First-principles data

* CoCu2 [C2/m]: DFT-PBE DOS near E_F (about ±0.2 eV) 0.814 states/eV per atom, DOS spin polarization near E_F -56.24 %, largest local spin magnetic moment μ_spin 1.459 μB
* FeB-type TiSi [Pnma], (001) surface, 10.0 Å film: WC DOS near E_F (about ±0.2 eV) 0.869 states/eV per atom
* (100)-oriented Co3Cu surface [I4/mmm], 7.0 Å thin film: DFT-PBEsol DOS near E_F (about ±0.2 eV) 1.184 states/eV per atom, DOS spin polarization near E_F -75.63 %, largest local spin magnetic moment μ_spin 1.783 μB
* (111)-oriented Au surface, 16.5 Å thin film: WC DOS near E_F (about ±0.2 eV) 0.300 states/eV per atom
* TaMo [Cmmm]: DFT-PBE DOS near E_F (about ±0.2 eV) 0.671 states/eV per atom, mean Fermi velocity ⟨v_F⟩ 6.928 10⁵ m/s
* (100)-oriented ordered Ta0.5Nb0.5N surface [Imm2], 4.4 Å thin film: DFT-PBEsol DOS near E_F (about ±0.2 eV) 0.894 states/eV per atom
* In2AlP2Sb [I4mm]: DFT-r2SCAN DOS near E_F (about ±0.2 eV) 0.332 states/eV per atom
* CaF2-type PtAl2: DFT-PBEsol DOS near E_F (about ±0.2 eV) 0.393 states/eV per atom, mean Fermi velocity ⟨v_F⟩ 9.949 10⁵ m/s
* (110)-oriented NiAg surface [Pm-3m], 12.7 Å thin film: DFT-PBEsol DOS near E_F (about ±0.2 eV) 1.356 states/eV per atom, largest local spin magnetic moment μ_spin 0.483 μB
* (10-10)-oriented Hf2S surface [P6_3/mmc], 8.8 Å thin film: DFT-PBE DOS near E_F (about ±0.2 eV) 0.903 states/eV per atom
* Hf2VS4Se2 [Cm], 2D slab, 1L: PBE+D3(BJ) DOS near E_F (about ±0.2 eV) 0.500 states/eV per atom, DOS spin polarization near E_F 86.79 %, largest local spin magnetic moment μ_spin 1.091 μB
* (010)-oriented Ta6CN5 surface [Amm2], 4.6 Å thin film: RPBE DOS near E_F (about ±0.2 eV) 1.038 states/eV per atom
* (110)-oriented RuNiAl2 surface [P4/mmm], 6.4 Å thin film: vdW-DF-cx DOS near E_F (about ±0.2 eV) 0.516 states/eV per atom
* (100)-oriented La2Rh2Cd surface [P4/mbm], 11.4 Å thin film: DFT-PBEsol DOS near E_F (about ±0.2 eV) 0.592 states/eV per atom
* B2 MgAu [Pm-3m], (110) surface, 18.7 Å film: DFT-PBEsol DOS near E_F (about ±0.2 eV) 0.329 states/eV per atom
* (10-10)-oriented La2Pd4CdPb surface [P-3m1], 12.1 Å thin film: revPBE DOS near E_F (about ±0.2 eV) 0.576 states/eV per atom